Task: estimate the transition-state theory on r²SCAN+rVV10 result for the etch step (*O)3Si(CH3) + HCl(g) → (*O)2SiCl(CH3) + *OH (HCl breaking the Si-O back bond) on α-cristobalite SiO2(101) with 4.9 Si-CH3 per 100 Å² (1.63 nm² supercell) (remark: this method missed its lab check on barriers).
Answer: log10 of the rate of crossing the barrier in s⁻¹ (from the gas at 1 Torr, per free site, 25 °C) -21.2, log10 of the rate of crossing the barrier in s⁻¹ (from the gas at 1 Torr, per free site, 250 °C) -11.1, log10 of the rate of crossing the barrier in s⁻¹ (from the gas at 1 Torr, per free site, 600 °C) -5.7, log10 of the rate constant of crossing the barrier in s⁻¹ (from the adsorbed state, 25 °C) -16.6, log10 of the rate constant of crossing the barrier in s⁻¹ (from the adsorbed state, 250 °C) -4.4 and log10 of the rate constant of crossing the barrier in s⁻¹ (from the adsorbed state, 600 °C) 2.0